Computed values

[r2SCAN shifted to the HSE06 gap] KLiPuO3 (P21/m): threshold energy for direct absorption of 1 per micrometer = 2.86 eV, theoretical absorption onset energy minus bandgap = 0.20 eV, threshold energy for direct absorption of 10 per micrometer = 3.41 eV, direct optical absorption coefficient α at λ = 589 nm = 0.00 per μm, ideal PCE at 0.5 μm absorber thickness (direct transitions only) = 5.7 %
[DFT-r2SCAN] Y5Mg4Ag (P4/mmm) (remark: metallic, and in good metals electrons carry most of the heat): ratio of bulk modulus to shear modulus = 1.90, compressional wave velocity = 4.49 km s⁻¹, transverse speed of sound = 2.50 km s⁻¹, v_m = 2.78 km s⁻¹, Debye temperature T_D = 277 K, amorphous limit of the lattice thermal conductivity = 0.59 W/m·K
[DFT-r2SCAN] Na3BN2 (P2_1/c): ratio of bulk modulus to shear modulus = 2.01, compressional wave velocity = 6.23 km s⁻¹, transverse speed of sound = 3.41 km s⁻¹, v_m = 3.80 km s⁻¹, Debye temperature T_D = 474 K, amorphous limit of the lattice thermal conductivity = 1.3 W/m·K
[DFT-r2SCAN] NaTbSi2O6 (P2_1/c): average QTAIM charge of Na = 0.90 e, average QTAIM charge of Tb = 2.29 e, average QTAIM charge of Si = 3.32 e, average QTAIM charge of O = -1.64 e